Q: What does r²SCAN+rVV10 give for Ba2AgBi3 (Pmm2)?
A: The average imaginary part of the interband relative permittivity (800–2500 nm) is 16.

Q: What does r²SCAN+rVV10 give for LiPdCl4 (P-1, #2)?
A: The elastic constant C45 is -0.7 GPa, the elastic constant C46 is -0.2 GPa and the elastic constant C56 is 0.4 GPa.

Q: What does DFT (r2SCAN) give for Zr4PdZn (P4/mmm)?
A: The bulk modulus B0 is 115 GPa.

Q: What does DFT (r2SCAN) give for La2MnRh3As4 (P-4m2, #115)?
A: The La 5d PDOS at EF (states/eV/La atom) is 0.32, the La 4f PDOS at EF (states/eV/La atom) is 0.083, the Mn 3d PDOS at EF (states/eV/Mn atom) is 0.41, the Rh 4d PDOS at EF (states/eV/Rh atom) is 0.53, the As 4s PDOS at EF (states/eV/As atom) is 0.044 and the As 4p PDOS at EF (states/eV/As atom) is 0.26.

Q: What does hybrid DFT (HSE06) give for PuBr3-type neodymium bromide (remark: 4f levels left out)?
A: The theoretical minimum vertical gap between the valence and conduction bands is 3.86 eV.

Q: What does DFT (r2SCAN) give for HfZrMnCo (P4mm, #99)?
A: The 5d orbital population per Hf atom (occupied states) is 3.3, the DOS-weighted average of E − EF over occupied Hf 5d states is -2.14 eV, the 4d orbital population per Zr atom (occupied states) is 3.2, the DOS-weighted average of E − EF over occupied Zr 4d states is -2.06 eV, the 3d orbital population per Mn atom (occupied states) is 5.6 and the DOS-weighted average of E − EF over occupied Mn 3d states is -2.45 eV.

Task: estimate the DFT (r2SCAN) result for Zr3Cu2Zn (Cmmm, #65).
Answer: mean Bader basin volume V_Bader of Zr 16.2 Å3, mean Bader basin volume V_Bader of Cu 19.2 Å3 and mean Bader basin volume V_Bader of Zn 19.4 Å3

Q: What does r²SCAN+rVV10 give for Sr2IrAl (R3m, #160)?
A: The unscreened Drude plasma energy is 3.39 eV, the lowest of the three principal unscreened plasma energies is 2.86 eV, the energy of the lowest plasmon mode is 6.00 eV, the absorptance averaged over the solar spectrum in the opaque limit is 45 %, the VLT (10 nm film) is 36 % and the spectral extent of optical hyperbolicity is 0.00 eV.